La12MgSi5 [Immm] by r2SCAN meta-GGA → density 5.42 g/cm³